With PBEsol+SOC, we obtain for Hf6Nb2CrIn3 (Cmmm) a density of states within about 0.4 eV of the Fermi level of 0.885 states/eV per atom.